Simulation summary

Calculations on a neutral Ge vacancy in Pt4GeSi (space group Cmmm) (24-atom cell) with DFT (r2SCAN) yield an average outward relaxation of the first-neighbor shell around the defect of -0.081 Å and a largest displacement magnitude among host-lattice atoms of 0.082 Å.
With DFT-PBE, we obtain for a neutral Al vacancy (site 1 of 5) in GaAl5P6 (space group Cm) (36-atom cell) an average outward relaxation of the first-neighbor shell around the defect of -0.032 Å and a largest displacement magnitude among host-lattice atoms of 0.046 Å.
Calculations on a neutral Si vacancy in TiSi2O6 (space group C222) (36-atom cell) with DFT-PBEsol yield an average outward relaxation of the first-neighbor shell around the defect of -0.295 Å and a largest displacement magnitude among host-lattice atoms of 1.204 Å.
With DFT-PBEsol, we obtain for a neutral Ba vacancy defect (Vac(Ba)) (4-fold site) in Au₂Ba₃ (space group R3̄) (30-atom cell) an average outward relaxation of the first-neighbor shell around the defect of 0.312 Å and a largest displacement magnitude among host-lattice atoms of 0.549 Å.
Calculations on a neutral Al antisite on the P site (Al(P)) in Al₂PAs (space group R3m) (under +1% of biaxial strain in the (0001) plane ({111} on the underlying cubic axes), 64-atom cell) with DFT-PBEsol yield an average outward relaxation of the first-neighbor shell around the defect of 0.145 Å and a largest displacement magnitude among host-lattice atoms of 0.198 Å.
Calculations on a neutral Te antisite on the Zn site (Te(Zn)) (site 3 of 3) in ZnHgTe₂ (space group P3m1) (36-atom cell) with DFT-PBE yield an average outward relaxation of the first-neighbor shell around the defect of 0.306 Å and a largest displacement magnitude among host-lattice atoms of 0.488 Å.
Calculations on a neutral Ge vacancy defect (Vac(Ge)) in Si₇Ge (space group P4̄3m) (32-atom cell) with DFT (r2SCAN) yield an average outward relaxation of the first-neighbor shell around the defect of -0.114 Å and a largest displacement magnitude among host-lattice atoms of 0.114 Å.
With DFT-PBE, we obtain for a neutral Pt-on-Co antisite in PtCoO2 (space group R-3m) (28-atom cell) an average outward relaxation of the first-neighbor shell around the defect of 0.097 Å and a largest displacement magnitude among host-lattice atoms of 0.098 Å.
Calculations on a neutral Sb vacancy defect (Vac(Sb)) in CdAuSb (space group F4̄3m) (24-atom cell) with DFT-PBEsol yield an average outward relaxation of the first-neighbor shell around the defect of 0.077 Å and a largest displacement magnitude among host-lattice atoms of 0.168 Å.
With DFT (LDA), we obtain for a neutral Se vacancy defect (Vac(Se)) in AlLiSe₂ (space group R3̄m) (28-atom cell) an average outward relaxation of the first-neighbor shell around the defect of -0.070 Å and a largest displacement magnitude among host-lattice atoms of 0.855 Å.
Calculations on a neutral Ta vacancy defect (Vac(Ta)) in NbTaMgO₆ (space group P4₂nm) (36-atom cell) with DFT-PBE yield an average outward relaxation of the first-neighbor shell around the defect of 0.257 Å and a largest displacement magnitude among host-lattice atoms of 0.655 Å.
With DFT-PBEsol, we obtain for a neutral Ru antisite on the Ir site (Ru(Ir)) in IrRuO₄ (space group Cmmm) (under -1.5% of biaxial strain in the (100) plane ({110} on the underlying tetragonal axes), 24-atom cell) an average outward relaxation of the first-neighbor shell around the defect of -0.015 Å and a largest displacement magnitude among host-lattice atoms of 0.021 Å.